Ca₂CuZn₃Ge₄ (P-4m2, no. 115) by r2SCAN meta-GGA -> theoretical density 5.62 g/cc
Gd₃ZrO (Pm-3m, no. 221) by r2SCAN meta-GGA -> perceptual lightness L* 79, a* (CIELAB colour) 0.00, b* value 2, chroma in the CIE L*a*b* colour space 2
K₃VTe₄ (I-43m, no. 217) by r2SCAN + spin-orbit coupling -> bandgap (r2SCAN, SOC included) 0.59 eV
La₅ZnGe₂ (I4/mcm, no. 140) by r2SCAN meta-GGA -> La 5d electron count per atom (filled states) 2.3, DOS-weighted average of E − EF over occupied La 5d states -1.35 eV, La 4f electron count per atom (filled states) 0.1, DOS-weighted average of E − EF over occupied La 4f states -1.02 eV, Zn 3d electron count per atom (filled states) 9.9, DOS-weighted average of E − EF over occupied Zn 3d states -6.78 eV
V3Ag (Cmmm) by r2SCAN meta-GGA -> ε2^inter(3 eV) 19, ε2^inter(5 eV) 7.1
Na₄NpTa₃N₈ (R-3m, no. 166) by r2SCAN meta-GGA -> current spin polarisation P 100 %
CuMgO₂ (I4₁/amd, no. 141) by r2SCAN meta-GGA -> electron effective mass 2.90 m₀
Hf₃Cu₂Ga₄ (C2/m, no. 12) by r2SCAN meta-GGA -> Fermi-level DOS including spin-orbit effects 0.38 per eV per atom